First-principles data

According to DFT-r2SCAN, MoNi9Zn2 [P4/mmm] has a worst-axis ρ0λ of 157 ×10⁻¹⁶ Ω m².
At the DFT-r2SCAN level, Ti2Nb8Mo [C2/m] shows a worst-axis ρ0λ of 9.48 ×10⁻¹⁶ Ω m².
At the DFT-r2SCAN level, Zn9Ag2Ca [R-3m] shows a worst-axis ρ0λ of 26.2 ×10⁻¹⁶ Ω m².
At the DFT-r2SCAN level, Mo2TaB2 [P4/mbm] shows a worst-axis ρ0λ of 10.7 ×10⁻¹⁶ Ω m².
According to DFT-r2SCAN, Sn2GaPd3 [Cmcm] has a worst-axis ρ0λ of 13.7 ×10⁻¹⁶ Ω m².
According to DFT-r2SCAN, CuYPO [P4/nmm] has a worst-axis ρ0λ of 234 ×10⁻¹⁶ Ω m².
At the DFT-r2SCAN level, Sc4MoSi3 [I4/mcm] shows a worst-axis ρ0λ of 24.3 ×10⁻¹⁶ Ω m².
At the DFT-r2SCAN level, Pt6Y2Si [C2/m] shows a worst-axis ρ0λ of 23.6 ×10⁻¹⁶ Ω m².
According to DFT-r2SCAN, Sn4Mg3CaBa2 [P-4m2] has a worst-axis ρ0λ of 635 ×10⁻¹⁶ Ω m².
At the DFT-r2SCAN level, IrZr3Sc3Te2 [P-62m] shows a worst-axis ρ0λ of 50.1 ×10⁻¹⁶ Ω m².
According to DFT-r2SCAN, CaSrBa [Fmm2] has a worst-axis ρ0λ of 57.8 ×10⁻¹⁶ Ω m².
According to r2SCAN+U, Cu4MgGa2Al2O4(AsO4)4 [P1] has a worst-axis ρ0λ of 659 ×10⁻¹⁶ Ω m² and a current spin polarisation P of -100 %.
According to DFT-r2SCAN, Mo6TbSe8 [R-3] has a worst-axis ρ0λ of 104 ×10⁻¹⁶ Ω m².
At the DFT-r2SCAN level, NbO2 [P2/c] shows a worst-axis ρ0λ of 81.4 ×10⁻¹⁶ Ω m².
At the DFT-r2SCAN level, Ni2La5 [C2/c] shows a worst-axis ρ0λ of 33.6 ×10⁻¹⁶ Ω m².
At the DFT-r2SCAN level, AlZn2Sc3 [P4/mmm] shows a worst-axis ρ0λ of 18.7 ×10⁻¹⁶ Ω m².
According to DFT-r2SCAN, Cu10HfY [Pmmm] has a worst-axis ρ0λ of 13.2 ×10⁻¹⁶ Ω m².
According to DFT-r2SCAN, Ga10NiCoSc2 [P4/mmm] has a worst-axis ρ0λ of 39.8 ×10⁻¹⁶ Ω m².
According to DFT-r2SCAN, GaCdNd [P-62m] has a worst-axis ρ0λ of 173 ×10⁻¹⁶ Ω m².
According to DFT-r2SCAN, Zr3Cu4Ge2 [P-62m] has a worst-axis ρ0λ of 34.5 ×10⁻¹⁶ Ω m².
According to DFT-r2SCAN, Fe2PS3 [Pm] has a worst-axis ρ0λ of 216 ×10⁻¹⁶ Ω m².
At the DFT-r2SCAN level, LaY2In9 [P4/mmm] shows a worst-axis ρ0λ of 14.2 ×10⁻¹⁶ Ω m².
At the DFT-r2SCAN level, Ta6VOs [I4/mmm] shows a worst-axis ρ0λ of 15.3 ×10⁻¹⁶ Ω m² and a current spin polarisation P of 11 %.
At the DFT-r2SCAN level, Mg2In4Ga [P1] shows a worst-axis ρ0λ of 14.2 ×10⁻¹⁶ Ω m².
At the DFT-r2SCAN level, Sc2CuAu2ZnAl2 [P-4m2] shows a worst-axis ρ0λ of 19.4 ×10⁻¹⁶ Ω m².
At the DFT-r2SCAN level, Ga4NiMg [Cmcm] shows a worst-axis ρ0λ of 17.3 ×10⁻¹⁶ Ω m².
At the DFT-r2SCAN level, Ca2Au3Al2 [Cmcm] shows a worst-axis ρ0λ of 32.7 ×10⁻¹⁶ Ω m².
At the DFT-r2SCAN level, SnZnAu14 [P4/mmm] shows a worst-axis ρ0λ of 12.3 ×10⁻¹⁶ Ω m².
At the DFT-r2SCAN level, SnCu2Sr2 [C2/c] shows a worst-axis ρ0λ of 114 ×10⁻¹⁶ Ω m².
According to DFT-r2SCAN, Al3CuHf2 [Cm] has a worst-axis ρ0λ of 30.9 ×10⁻¹⁶ Ω m².
According to DFT-r2SCAN, AlZr3B4 [Pmmm] has a worst-axis ρ0λ of 27.1 ×10⁻¹⁶ Ω m².
According to DFT-r2SCAN, Sn2Hf2Sc2N [I4/mmm] has a worst-axis ρ0λ of 23.1 ×10⁻¹⁶ Ω m².